- zinc blende AsB, [001] axis strained uniaxially by +3%: GFN1-xTB (tight binding) lowest optical phonon at the zone centre (negative if imaginary) 685.9 cm⁻¹
- KLu2NbO6 (R3, rhombohedral): MACE-MPA-0 (machine-learned potential) lowest optical phonon at the zone centre (negative if imaginary) 97.88 cm⁻¹
- As2In5NP2 (R3m, rhombohedral), external pressure of 2 GPa: DFT (PBEsol) lowest optical phonon at the zone centre (negative if imaginary) 28.90 cm⁻¹
- ordered PtSe1.2Te0.8 (P3m1, trigonal), +2.25% axial strain along [11-20] at fixed cross-section: rVV10 lowest optical phonon at the zone centre (negative if imaginary) 18.03 cm⁻¹
- Hf2NTa (Cmmm, orthorhombic): HSE06 hybrid DFT lowest optical phonon at the zone centre (negative if imaginary) 113.3 cm⁻¹
- Al2GaNP2 (P3m1, trigonal), (0001) biaxial strain, ε = -1%: r2SCAN meta-GGA lowest optical phonon at the zone centre (negative if imaginary) 84.19 cm⁻¹
- ordered Al0.75Ga0.25O (P1, triclinic), [001] axis strained uniaxially by -2.4%: DFT (PBEsol) lowest optical phonon at the zone centre (negative if imaginary) 127.2 cm⁻¹, mean electronic relative permittivity 4.248, long-wavelength refractive index (mean over directions) 2.061
- Al2GaZr (I4/mmm, tetragonal): vdW-DF3-opt1 lowest optical phonon at the zone centre (negative if imaginary) 74.54 cm⁻¹
- GaInTe4Zn (I-4, tetragonal): DFT (PBEsol) lowest optical phonon at the zone centre (negative if imaginary) 50.73 cm⁻¹
- S3Se2TeTi3 (R3, rhombohedral): HSE06+D3(BJ) lowest optical phonon at the zone centre (negative if imaginary) 111.7 cm⁻¹
- ordered Hg0.6Mg0.4Se (R3m, rhombohedral): r2SCAN meta-GGA lowest optical phonon at the zone centre (negative if imaginary) 17.17 cm⁻¹
- Li2O2Sr (I4_1/amd, tetragonal): r2SCAN+D4 lowest optical phonon at the zone centre (negative if imaginary) -107.8 cm⁻¹, mean electronic relative permittivity 3.203, long-wavelength refractive index (mean over directions) 1.790, birefringence (extraordinary less ordinary index) -0.044
- Hf5Cd (P4/mmm), +1% uniaxial strain along [100]: r2SCAN meta-GGA lowest optical phonon at the zone centre (negative if imaginary) 55.01 cm⁻¹
- CoNi3Ta2 (R-3m, rhombohedral): r2SCAN meta-GGA lowest optical phonon at the zone centre (negative if imaginary) 46.37 cm⁻¹
- Sc3NbN4 (Cmmm): SevenNet-0 (machine-learned potential) lowest optical phonon at the zone centre (negative if imaginary) 143.0 cm⁻¹
- ottemannite (S3Sn2), [010] axis strained uniaxially by +0.5%: PBEsol0 lowest optical phonon at the zone centre (negative if imaginary) 31.12 cm⁻¹
- NOSb (Cc, monoclinic), (001) biaxial strain, ε = +1%: r2SCAN meta-GGA lowest optical phonon at the zone centre (negative if imaginary) 129.9 cm⁻¹, mean electronic relative permittivity 3.886, long-wavelength refractive index (mean over directions) 1.971
- B4Co2LaRu2Y (C222, orthorhombic), [100] axis strained uniaxially by +1.5%: HSE06 hybrid DFT lowest optical phonon at the zone centre (negative if imaginary) 111.0 cm⁻¹
- hexagonal FeInO3, external pressure of 12 GPa: HSE06 hybrid DFT (remark: not the ground state) lowest optical phonon at the zone centre (negative if imaginary) 82.11 cm⁻¹
- YNi4Sn (Cmmm): HSE06 hybrid DFT lowest optical phonon at the zone centre (negative if imaginary) 80.80 cm⁻¹
- Cu10InSn (C2/m, monoclinic), (010) biaxial strain, ε = -0.8%: PET-MAD-S 1.6 (machine-learned potential) lowest optical phonon at the zone centre (negative if imaginary) 51.58 cm⁻¹
- InNbO4 (P2/c, monoclinic), sheared by +4.5% between the [100] and [010] axes: HSE06 hybrid DFT lowest optical phonon at the zone centre (negative if imaginary) 114.5 cm⁻¹
- AuSbSr2 (Fm-3m, cubic): DFT (PBEsol) lowest optical phonon at the zone centre (negative if imaginary) 43.99 cm⁻¹, mean lattice thermal conductivity at 300 K 0.798 W/(m K), mean lattice thermal conductivity at 300 K with a single isotope of each element 0.799 W/(m K)
- In5AlSb4As2 (P3m1): r2SCAN meta-GGA lowest optical phonon at the zone centre (negative if imaginary) 24.77 cm⁻¹
- Mo3S4Te4Ti (P3m1, trigonal), [11-20] axis strained uniaxially by -0.5%: rVV10 lowest optical phonon at the zone centre (negative if imaginary) 14.23 cm⁻¹
- YInO3 (Pnma): HSE06 hybrid DFT lowest optical phonon at the zone centre (negative if imaginary) 56.07 cm⁻¹
- C3GeHf3Sn (Amm2, orthorhombic): DFT (PBEsol) lowest optical phonon at the zone centre (negative if imaginary) 37.24 cm⁻¹
- BrHTeZr (R3m, rhombohedral), same cell size and shape as ZrTeHI: BEEF-vdW lowest optical phonon at the zone centre (negative if imaginary) 95.51 cm⁻¹
- GaLa2Te (Cmcm, orthorhombic): r2SCAN meta-GGA lowest optical phonon at the zone centre (negative if imaginary) 38.87 cm⁻¹
- fct CoPt: EAM (force field) lowest optical phonon at the zone centre (negative if imaginary) 171.5 cm⁻¹
- HgZn2SSe2 (P3m1): r2SCAN meta-GGA lowest optical phonon at the zone centre (negative if imaginary) 25.54 cm⁻¹
- NaSr2LaS4 (P2/m): HSE06 hybrid DFT lowest optical phonon at the zone centre (negative if imaginary) 76.14 cm⁻¹